substitutional Ge on the W site in amorphous Ni$_{55}$W$_{45}$, mean over sites | PBEsol on r2SCAN geometries (remark: not checked against measurements; a learned potential made the glass; some hops end in hardly any well; only 1 site gave a value; sites were chosen for an easy hop of the host's atom) | migration barrier into a neighboring W vacancy: 0.12 eV